Computed values

Q: What does GGA-PBEsol give for the band of the antisymmetric Si-O stretch of O bonded to C and Si (mixed with the skeletal bend at Si bonded to C and three O; one mode per cell) at the reacting site after the step O-H* + Si(nPr)(OMe)3 → O-Si(nPr)(OMe)2* + MeOH on Q³ α-cristobalite SiO2(101) surface (4.9 SiOH nm⁻²) (in-plane cell area of 1.6 nm²) (remark: the product may have lower forms)?
A: The mean length of the bonds involved in the stretch is 1.655 angstrom.

Q: What does CCSD(T)//ωB97X-D3(BJ) give for ion-pair production in the gas phase (e + IrH2F2 → IrHF2⁺ + H⁻ + e) (remark: not checked against measurements)?
A: The thermodynamic energy threshold E_thr at 0 K is 12.28 eV.

Task: estimate the r2SCAN+rVV10 result for Sn-doped monoclinic Hf0.5Zr0.5O2 (P21/c) with 18.8% of cation sites substituted (zero external stress, random alloy modelled by one Hf13Zr13Sn6O64 SQS).
Answer: mean static relative permittivity at constant strain 18.8, minimum principal static dielectric constant (clamped, constant strain) 15.0, intermediate principal static κ at fixed strain 19.1 and maximum principal static dielectric constant, strain-clamped 22.4

Task: estimate the B3LYP-D4/C-PCM with no outer waters result for aqueous-phase [Co(NH3)(OH)(H2O)4]2+ (six-coordinate octahedral, total spin 0).
Answer: length of the Co–ammine bond 1.918 angstrom, Co–OH bond length 1.839 angstrom, shortest Co–O(water) distance 1.931 angstrom and length of the longest cobalt–water bond 1.988 angstrom

Q: What does ωB97M-V//ωB97X-D3(BJ) give for dissociative electron capture by gaseous NiOI to give NiO + I⁻ (remark: not checked against measurements)?
A: The thermodynamic energy threshold E_thr at 0 K is -0.66 eV.

Q: What does r2SCAN+rVV10 give for HNMe2 adsorbed on Si0.5Ge0.5(100)-(2×1), with one Cl on each dimer atom (molecularly adsorbed at 0.82 per nm²) (remark: one random arrangement of the alloy; a bond of the surface opens)?
A: The length of the shortest adsorbate-to-surface N-Ge bond is 2.06 angstrom, the largest Δd(C-N) on adsorption is 0.038 angstrom, the largest Δd(C-H) on adsorption is -0.013 angstrom and the largest Δd(N-H) on adsorption is 0.011 angstrom.

Task: estimate the LC-ωPBE result for a germanium dangling bond with two Si back-bonds and one Ge back-bond near the SiO2/Si0.25Ge0.75(001) interface, Si0.25Ge0.75 relaxed (1.4 Å into the Si0.25Ge0.75 from interface 1, total charge 0, reaction: Ge• + H2 → Ge-H + H) (remark: one path at one site in one model; the released atom ends up bonded, not free; the same calculation in HSE06 missed its lab check).
Answer: ΔE‡ (forward) 1.29 eV

Q: What does PBE0-D3(BJ) give for the gas-phase reaction W(NtBu)2(NMe2)2 + NH3 → W(NtBu)2(NH2)(NMe2) + HNMe2 (remark: not checked against measurements)?
A: The molar enthalpy of reaction, Δ_rH_m, at 298 K is 13.3 kJ/mol and the reaction entropy at 298 K and 1 bar is 23 J/(mol K).

Task: estimate the RPBE ΔSCF on r2SCAN+rVV10 geometries result for a C atom (in C3H9Si; bonded to 3 H and Si; one of 3 alike) of the adsorbed product of the step SiMe3(NMe2) → SiMe3* + NMe2* on uncovered (111) face of aluminum (at a coverage of 0.91/nm²) (remark: not checked against measurements; the product may have lower forms).
Answer: C 1s core-level shift vs. C bound to 3 H and Si in gas-phase DMATMS after adding the work function of the adsorbate-free surface -1.78 eV

Task: estimate the HSE06 ΔSCF on r2SCAN geometries result for a Zn atom (with a share of the trapped electrons; neighbours O at 1.96 and 2.00 Å; nearest metal Ga at 2.49 Å; 1.65 Å from the defect) at an O vacancy (charge 0; the missing O was bonded to 2 Ga and 2 Zn; nearest metals Ga at 1.4 Å, Zn at 1.6 Å, Zn at 2.3 Å, Ga at 2.4 Å and Zn at 3.5 Å) in InGaZnO4 in the amorphous state (remark: not checked against measurements; a learned potential made the glass).
Answer: Zn 2p XPS binding energy shift vs. the mean over Zn atoms in the defect-free film 0.26 eV

Q: What does detailed balance with unit sticking on r2SCAN+rVV10//rev-vdW-DF2 give for CH3F on Si-terminated CoSi2(111) (remark: the same calculation in rev-vdW-DF2 missed its lab check on binding energies)?
A: The log10(k_des/s⁻¹) at 200 °C is 12.2, the log10(k_des/s⁻¹) at 300 °C is 12.4 and the log10(k_des/s⁻¹) at 400 °C is 12.5.

Q: What does r²SCAN give for GaN (wurtzite), B content 8.33% of cation sites ((0001) thin film under -2% biaxial strain, one quasirandom Ga44B4N48 supercell, monodomain state) (remark: not checked against measurements)?
A: The e33 is 0.14 C/m2, the e31 is -0.57 C/m2, the e15 is -0.36 C/m2 and the effective piezoelectric stress coefficient e31,f of a clamped film is -0.60 C/m2.

Task: estimate the RPBE on rescaled r2SCAN geometries result for a free-standing (110) nanofilm (thickness 4.02 nm) of cubic Al1 Ir1 (space group Pm-3m, cubic) (at 300 K, for charge transport in the [001] direction in a slab of 19 atomic planes) (remark: not checked against measurements).
Answer: ballistic conductance per width G/W at -0.2 eV relative to the Fermi level 21.7 G₀/nm, ballistic conductance per width G/W at -0.1 eV relative to the Fermi level 21.4 G₀/nm, ballistic conductance per width G/W at +0.1 eV relative to the Fermi level 21.1 G₀/nm and ballistic conductance per width G/W at +0.2 eV relative to the Fermi level 26.8 G₀/nm

Q: What does PW6B95-D3(BJ)//ωB97X-D3(BJ) give for the gas-phase proton-transfer reaction SiCl(CH3)3 + N2H4 → SiCl(CH3)2(NHNH2) + CH4 (remark: the same calculation in ωB97M-V missed its lab check on activation energies)?
A: The Δ‡H at 298 K (singlet PES, referenced to separated reactants) is 211.7 kJ/mol.

Task: estimate the r²SCAN result for an interstitial Co atom (Co(i)) in monoclinic HfO2 (total magnetic moment 1 μB for q = +2 and 2 μB for q = +1) (remark: a lower electronic state was found; the host also self-traps holes; such energies were too low in their lab check).
Answer: vertical optical emission energy, defect to valence band, charge +1 before capture 1.16 eV and vertical excitation energy from the VBM to the defect level, initial charge state +2 3.52 eV

Task: estimate the PBE0-D3(BJ)//ωB97X-D3(BJ) result for the gas-phase dissociative ionization e⁻ + Ru(Me-amd) → Ru + Me-amd⁺ (rearranged) + 2 e⁻ (Me-amd: N,N'-dimethylacetamidinato) (remark: not checked against measurements; a ground state's spin is unsure; an atom's spin-orbit lowering may be too small).
Answer: thermodynamic energy threshold E_thr at 0 K 10.87 eV

Task: estimate the r2SCAN+rVV10 result for wurtzite AlN with Lu on 41.7% of the cation sites (stress-free, one quasi-random Al28Lu20N48 cell).
Answer: volume per cation 25.22 Å^3, c/a lattice parameter ratio 1.526 and internal parameter u averaged over the cell 0.3953

Q: What does transition-state theory on r2SCAN+rVV10 give for one CO2 molecule in hydrogenated amorphous carbon (a-C:H) with 36% H (modelled as C96H54) (at one cell's bottleneck, centred 1.79 Å from the nearest atom of the undisturbed glass, closest contact O to H 1.90 Å) (remark: not checked against measurements; the glass is a bond-switching model; for the intact gas, which may also react with the glass; uncertain by an order of magnitude or more; a real film may be far more permeable)?
A: The log_10 of the 200 °C dilute-gas permeability through that cell, expressed in mol s⁻¹ m⁻¹ Pa⁻¹ is -28.3 and the log_10 of the 400 °C dilute-gas permeability through that cell, expressed in mol s⁻¹ m⁻¹ Pa⁻¹ is -24.6.

Task: estimate the r²SCAN result for a Zn atom (bonded to 4 O; 2.10 Å from the defect) at an O vacancy (charge +2; the missing O was bonded to 1 In, 1 Ga and 1 Zn; nearest metals Zn at 2.1 Å, Ga at 2.4 Å, In at 2.5 Å, In at 3.0 Å and Zn at 3.0 Å) in amorphous multicomponent oxide with In, Ga and Zn cations in a mole ratio of 4:2:3 (remark: not checked against measurements; a learned potential made the glass; without the cell's charged background, about 0.2 eV higher per unit of positive charge; with the core hole its sign may differ).
Answer: initial-state zinc 1s core-electron binding energy minus its mean value in the film without defects -0.18 eV and initial-state Zn 1s core-level binding energy shift relative to the same atom in the defect-free structure 0.07 eV

Task: estimate the HSE06//r2SCAN+rVV10 result for the reaction HF(g) → HF(surface, split or whole) on AlN(10-10), with one NH2 on each top Al and one H on each top N, after adsorbing 1.1 HF per nm² (surface area of 0.93 nm² per cell) (remark: not checked against measurements).
Answer: mean reaction energy between zero coverage and this coverage -1.67 eV

Q: What does rev-vdW-DF2 give for the band of the symmetric Si-H stretch of SiH3 bonded to Si (2 modes per cell) at the reacting site after the step Si2H6(g) → SiH3* + SiH3* (at an adatom and the nearest rest atom (bare Si and bare Si)) on clean Si(111)-2×2 with adatoms (1.5 nm² cell) (remark: the product may have lower forms)?
A: The mean length of the bonds involved in the stretch is 1.497 angstrom.

Task: estimate the binary-encounter-Bethe (BEB) theory on Hartree-Fock orbitals with an ωB97M-V threshold result for gaseous InPhCl2 (name: dichloro(phenyl)indium) (remark: not checked against measurements).
Answer: total ionization cross section at an incident electron energy of 10 eV 0.0866 Å², total ionization cross section at an incident electron energy of 12 eV 0.772 Å², total ionization cross section at an incident electron energy of 15 eV 3.13 Å², total ionization cross section at an incident electron energy of 20 eV 7.83 Å², total ionization cross section at an incident electron energy of 30 eV 14.4 Å² and total ionization cross section at an incident electron energy of 50 eV 20.2 Å²

Task: estimate the ωB97M-V//ωB97X-D3(BJ) result for the oxo-transfer reaction Co(CO)3 + N2O → CoO(CO)3 + N2 in the gas phase (remark: this method missed its lab check on activation energies; spin-contaminated).
Answer: transition-state enthalpy at 298 K (relative to the separated reactants, doublet path, step 2 of 2) 68.6 kJ/mol

Q: What does ωB97M-V//ωB97X-D3(BJ) give for the gas-phase dissociative electron attachment e⁻ + InF3(PMe3) → InF2(PMe3)⁻ + F (remark: not checked against measurements)?
A: The thermodynamic energy threshold E_thr at 0 K is 2.46 eV.